Computed values

h-BN (space group P63/mmc), Be on B's site next to N on B's site, at the measured lattice, charge 0, spin 1/2, about Cs symmetry, nucleus: N with 1 N at 1.40 Å and 2 B at 1.46 to 1.51 Å, 1.4 Å from the atom with the most spin by HSE -> principal component of A(¹⁴N) with the smallest absolute value -5.12 MHz, intermediate-magnitude principal value of the ¹⁴N hyperfine tensor -5.53 MHz, largest-magnitude principal component of the nitrogen-14 hyperfine interaction 9.40 MHz, core-polarization contribution to the ¹⁴N isotropic hyperfine coupling constant -3.80 MHz
alpha-GaN, (Mn_Ga–v_N) defect complex, charge 0, spin 5/2, about Cs symmetry, nucleus: N with 4 Ga at 1.94 to 1.97 Å, 3.16 Å from the atom with the most spin by HSE -> principal component of A(¹⁴N) with the smallest absolute value 1.25 MHz, intermediate-magnitude principal value of the ¹⁴N hyperfine tensor 1.26 MHz, largest-magnitude principal component of the nitrogen-14 hyperfine interaction 2.30 MHz, core-polarization contribution to the ¹⁴N isotropic hyperfine coupling constant -0.20 MHz
β-Si3N4 (space group No. 176), (C_Si–Ti_Si) defect complex, charge -1, spin 1/2, about Cs symmetry, nucleus: N with 2 Si at 1.67 to 1.68 Å and 1 Ti at 1.93 Å, 1.93 Å from the atom with the most spin, mean of 2 alike by HSE -> principal component of A(¹⁴N) with the smallest absolute value -2.82 MHz, intermediate-magnitude principal value of the ¹⁴N hyperfine tensor -3.69 MHz, largest-magnitude principal component of the nitrogen-14 hyperfine interaction -4.84 MHz, core-polarization contribution to the ¹⁴N isotropic hyperfine coupling constant 0.58 MHz
wurtzite AlN (space group No. 186), (Li_Al–O_N) defect complex, charge +1, spin 1, about Cs symmetry, nucleus: N with 4 Al at 1.88 to 1.90 Å, 2.93 Å from the atom with the most spin, mean of 2 alike by HSE -> principal component of A(¹⁴N) with the smallest absolute value 0.11 MHz, intermediate-magnitude principal value of the ¹⁴N hyperfine tensor 0.12 MHz, largest-magnitude principal component of the nitrogen-14 hyperfine interaction 3.67 MHz, core-polarization contribution to the ¹⁴N isotropic hyperfine coupling constant -1.10 MHz